Computed values

Task: estimate the MS0 result for Sn2AgZnSr in I-4m2.
Answer: density of states within about 0.2 eV of the Fermi level 0.235 states/eV per atom

Q: What does DFT-LDA give for Ti2CSi in P63/mmc (+1.5% biaxial strain in the (0001) plane, other dimensions held)?
A: The density of states within about 0.2 eV of the Fermi level is 0.405 states/eV per atom.

Task: estimate the WC result for manganese aluminum in Pm-3m.
Answer: density of states within about 0.2 eV of the Fermi level 1.168 states/eV per atom, mean Fermi velocity 2.408 10⁵ m/s, spin polarisation near the Fermi level -62.21 % and largest spin moment on one atom 1.975 μB
Measurements on MnAl (τ, P4/mmm) find an ordered moment of 1.94 μB (for Mn).

Q: What does r2SCAN meta-GGA give for WTa in Cmmm?
A: The density of states within about 0.2 eV of the Fermi level is 0.738 states/eV per atom, the mean Fermi velocity is 6.535 10⁵ m/s, the Drude plasma energy (mean over directions) is 7.774 eV and the resistivity times mean free path, ρλ (mean over directions) is 6.392 10⁻¹⁶ Ω m².

Q: What does N12-SX give for Hf2GeAs3 in P-4m2?
A: The density of states within about 0.2 eV of the Fermi level is 0.224 states/eV per atom.

Task: estimate the HSE06 hybrid DFT result for Hf2Ge in I4/mcm (uniaxial [110] strain of -1%).
Answer: density of states within about 0.2 eV of the Fermi level 0.351 states/eV per atom, energy relative to the unstrained cell 1.407 meV/atom and uniaxial stress, positive in tension -2.126 GPa

Task: estimate the HSE06 hybrid DFT result for ScNb2B4 in Immm.
Answer: density of states within about 0.2 eV of the Fermi level 0.195 states/eV per atom

Q: What does AM05 give for NiRhYLa in Amm2?
A: The density of states within about 0.2 eV of the Fermi level is 0.658 states/eV per atom and the mean Fermi velocity is 4.026 10⁵ m/s.